## Be4MnO5 in Cmc21
r2SCAN+U results
G-modulus: 121 GPa
Young modulus: 302 GPa

## lanthanum gadolinium oxide (La2GdO4) in P-3m1, (01-13) slab
DFT (r2SCAN) results
γ_surf: 0.7 J/m2

## ordered Ta0.5Nb0.5Os4 in C2
DFT (r2SCAN) results
G-modulus: 202 GPa
Young modulus: 512 GPa

## LaSc3O6 in P212121
DFT (r2SCAN) results
total magnetic moment per atom: 0.0 μB/atom

## ordered In0.5Ga0.5Sb2 in P3m1
r2SCAN+rVV10 results
mean atomic volume: 31 Å³/atom

## copper nickel tungsten oxide (Cu2NiWO5) in P-1
r2SCAN+U results
mean atomic volume: 12 Å³/atom

## lanthanum cobalt indium oxide (LaCoInO5) in R3
r2SCAN+U results
formation enthalpy: -2.1 eV atom⁻¹

## PtTi4N3 in R-3m
DFT (r2SCAN) results
ρ: 8.05 g/cm3
energy relative to competing phases: 48 meV per atom
cohesive energy: 6.51 eV atom⁻¹
N(EF): 0.40 per eV per atom

## tantalum germanide (Ta4Ge) in Pmn21
DFT (r2SCAN) results
ρ: 15.22 g/cm3
energy relative to competing phases: 72 meV per atom
cohesive energy: 7.33 eV atom⁻¹
N(EF): 0.63 per eV per atom

## Na9Li4Fe3Zr3Ti5O27 in P3
r2SCAN, by a search for non-collinear orders results
net magnetic moment (non-collinear calculation): 0.00 μB per formula unit

## TeO in P21
r2SCAN+rVV10 results
mean atomic volume: 21 Å³/atom

## gold zirconium titanium oxide (Au2ZrTiO5) in P-1
r2SCAN+U results
ρ: 8.45 g/cm3
energy relative to competing phases: 93 meV per atom